First-principles data

PBEsol-1/2 predicts that spinel ZnGa$_{2}$O$_{4}$ (space group Fd$\bar{3}$m, #227) (r2SCAN-optimized structure) has a calculated band-gap energy of 4.97 eV.